Computed values

1. N_O accompanied by added H near the interface of an a-SiO2 layer on a-InGaZnO4 (model #2), 6.4 Å into the amorphous InGaZnO4 from interface 1: r²SCAN (remark: one site in one model; includes a wider rearrangement of the stack; an unsure charge correction; its depth differs with its charge; not checked against measurements) H dissociation energy to interstitial H 5.0 Å into a-InGaZnO4, E_F at the VBM of a-InGaZnO4 0.04 eV